Computed values

Q: What does rev-vdW-DF2 give for an ordered monolayer of the thiol C2H6S (R-SH → RS* + ½ H2, R = ethyl) on bare Ni(111) substrate (remark: this kind of calculation missed its lab check)?
A: The surface density that minimises the energy per adsorbed molecule (3.85, 4.81 and 5.5 compared) is 3.85 molecules/nm².